Computed values

[LDA] ordered Sn0.125Si0.875C (space group Cm, no. 8): calculated energy gap = 1.69 eV